Calculated properties

CaZrGe2O7 [C2] was studied in r2SCAN, under hydrostatic pressure, where its bulk modulus under hydrostatic pressure equals 125 GPa.
ordered Hg0.5Cd0.5O [C2/m] was studied in r2SCAN, under hydrostatic pressure, where its bulk modulus under hydrostatic pressure equals 21 GPa.
Within r2SCAN, under hydrostatic pressure, Ca2Ge7O16 [P-4b2] is found to have a bulk modulus under hydrostatic pressure of 124 GPa.
Mg3NF3 [Pm-3m] was studied in r2SCAN, under hydrostatic pressure, where its bulk modulus under hydrostatic pressure equals 119 GPa.